Within hybrid DFT (HSE06), KVBr6 (space group C2/c) is found to have a calculated E$_{g}$ of 1.01 eV.

RbAg5Se3 (space group P4/nbm) was studied in hybrid DFT (HSE06), where its calculated E$_{g}$ equals 0.00 eV.

Au$_{2}$CuKS$_{2}$ (space group P2$_{1}$/m, no. 11) was studied in DFT-PBEsol, where its calculated E$_{g}$ equals 0.89 eV.

Nb$_{3}$Pb$_{2}$CsO$_{10}$ (space group P4/mmm, no. 123) was studied in hybrid DFT (HSE06), where its calculated E$_{g}$ equals 2.53 eV.

Within r2SCAN+rVV10, ScAsPo (space group P4/nmm, no. 129) is found to have a calculated E$_{g}$ of 0.00 eV.

Within hybrid DFT (HSE06), AgK$_{2}$P (space group Cmcm, no. 63) is found to have a calculated E$_{g}$ of 1.83 eV.

Within hybrid DFT (HSE06), Pb(SCN)2 (space group No. 115) is found to have a calculated E$_{g}$ of 2.42 eV.

LiNaTe (space group P6$_{3}$mc, no. 186) was studied in hybrid DFT (HSE06), where its calculated E$_{g}$ equals 3.00 eV.

Rb2PtS2 (space group Immm) was studied in hybrid DFT (HSE06), where its calculated E$_{g}$ equals 2.41 eV.

In$_{8}$Sr (space group I4/mmm, no. 139) was studied in DFT (r2SCAN), where its calculated E$_{g}$ equals 0.00 eV.

ScHCl (space group R$\bar{3}$m, no. 166) was studied in DFT (r2SCAN), where its calculated E$_{g}$ equals 0.00 eV.

AgTbS$_{2}$ (space group P$\bar{4}$2$_{1}$m, no. 113) was studied in hybrid DFT (HSE06) (remark: 4f levels left out), where its calculated E$_{g}$ equals 2.19 eV.

Within hybrid DFT (HSE06), ZrBrCl (space group P$\bar{6}$m2, no. 187) is found to have a calculated E$_{g}$ of 1.03 eV.

CeNCl (space group P4/nmm) was studied in hybrid DFT (HSE06), where its calculated E$_{g}$ equals 2.47 eV.

BiLaO$_{2}$Te (space group I4$_{1}$/amd, no. 141) was studied in r2SCAN+rVV10, where its calculated E$_{g}$ equals 1.35 eV.

ZnNa$_{4}$PCl$_{3}$ (space group P4/nmm, no. 129) was studied in hybrid DFT (HSE06), where its calculated E$_{g}$ equals 2.03 eV.